formula; method; remark; electron injection barrier [eV]; hole injection barrier [eV]
NbH2 contact on F-terminated diamond (110); r2SCAN with HSE06 band edges; this method failed its lab check; 0.89; 4.41